Simulation summary

r²SCAN run on trigonal scandium hafnium nitride Sc2Hf3N4 [P-3m1], neutral vacant N site, N-rich chemical potentials finished: defect formation energy = 3.51 eV
the study of a defect in HSE06 (in r²SCAN's lattice) run on trigonal Ge3N4 [P31c], Fe-for-Ge substitution finished: donor level below the CBM (HSE06) = 3.69 eV, defect acceptor charge transition level (CTL) relative to E_V from the HSE06 hybrid functional = 0.96 eV, HSE06-calculated depth ΔE of the deepest defect level from the closer of E_c and E_v = 0.96 eV
r²SCAN+rVV10 run on Y5BiTe5 [C2/m] finished: net spin moment = 0.00 μB/atom
r²SCAN+D4 run on rhombohedral SbAs [R3m] finished: heat of formation = -0.01 eV/atom
band alignment in G0W0 (on r²SCAN's bands) run on orthorhombic cesium silver zirconium telluride Cs2Ag2ZrTe4 [C222], (010) face finished: G0W0 ionization potential = 3.25 eV, electron affinity χ at the G_0W_0 level = 0.84 eV
HSE06 run on Sillén-type BaBiO2Br [Cmcm] finished: calculated lowest direct bandgap = 4.33 eV
r²SCAN run on ZrZnGa2 [P4/mmm], (212) surface finished: work function φ = 4.14 eV
r²SCAN+rVV10 run on rhombohedral PbSnTeSe [R3m], (11-20) face finished: surface energy γ = 0.44 J/m²
rev-vdW-DF2 run on δ-Sb2Te finished: net spin moment = 0.00 μB/atom
r²SCAN+rVV10 run on monoclinic Cd2Sn2As3N [C2] finished: elongation of the Wulff shape = 1.05, degree of flatness of the equilibrium particle shape = 1.032
r²SCAN run on orthorhombic zirconium cobalt silicide ZrCoSi [Pnma] (remark: the magnetic order is undecided) finished: maximum local magnetic moment = 0.84 μB, saturation magnetisation μ_0M_s = 0.21 T, magnitude of the spin polarization at the Fermi level = 15 %, energy of the lowest non-ferromagnetic order relative to the ferromagnetic state = 1 meV per magnetic atom
r²SCAN run on hexagonal V2GeN [P63/mmc] finished: net spin moment = 0.00 μB/atom
r²SCAN run on tetragonal hafnium zirconium manganese antimonide Hf4ZrMnSb2 [I4/mcm] finished: net spin moment = 0.22 μB/atom
r²SCAN+rVV10 run on monoclinic Cd2ZnTe2Se [Cc] (remark: no self-trapped carrier was found) finished: stabilisation energy of the self-trapped hole relative to the delocalised hole = 0.00 eV
r²SCAN run on Pr3SbO7 [Cmcm] finished: atomic volume = 14.7 Å³/atom
r²SCAN run on orthorhombic intermetallic MgCuZn [Imma], (211) face (remark: on (211), N next to Mg, H to Cu and Zn) finished: final-state energy for NH3 dissociation onto adjacent sites (r2SCAN) = -1.07 eV
RPBE run on orthorhombic intermetallic YCoAl2 [Cmcm], compare: mixture finished: RPBE equilibrium volume = 18.26 Å³/atom, RPBE formation energy = -0.523 eV/atom
r²SCAN+D4 run on orthorhombic ErSeI [Pmmn], (001) face (remark: 4f levels left out) finished: ionization potential = 6.54 eV
HSE06 run on monoclinic Cu2CdGeTe3S [Cm] finished: atomic volume = 26.5 Å³/atom
r²SCAN run on triclinic zinc iridium tungsten nitride Zn18IrW17N36 [P1] finished: heat of formation = -0.34 eV/atom
r²SCAN run on orthorhombic cobalt arsenide CoAs [Pnma], (011) face finished: E_ad of O using r²SCAN = 1.10 eV, E_ad of C using r²SCAN = 3.25 eV, r2SCAN-calculated ΔΔE_ads(C − O) = 2.15 eV
r²SCAN run on tetragonal intermetallic Ti2NiAl [I4/mmm] finished: heat of formation = -0.44 eV/atom
r²SCAN run on monoclinic intermetallic Y5Pt2 [C2/c], (20-1) face finished: work function φ = 3.27 eV
r²SCAN+U run on Co2Mn3O8 [Pmn21] finished: G = 68 GPa, elastic modulus (E) = 180 GPa